DFT results

LDA run on Zr2Pd9Cu (space group P4/mmm, #123) finished: density of states within about 0.4 eV of the Fermi level = 0.663 states/eV per atom
r2SCAN+SOC run on Y4Ir4Ga (space group C2/m, #12), neutral Ga antisite on the Ir site (9-fold site), 27-atom cell, from the pure elements (remark: doubtful: it includes the strain energy of another functional's geometry) finished: formation energy = 0.24 eV